Computed values

Task: estimate the PBE+D3(BJ) result for neutral antisite tin on the selenium sublattice (site 3 of 3) in Sn4S5Se3 (P3m1, trigonal) (supercell size: 36 atoms).
Answer: mean radial shift ⟨Δr⟩ of the defect's first neighbours (negative if inward) 0.071 Å and maximum host-atom displacement Δr_max 0.638 Å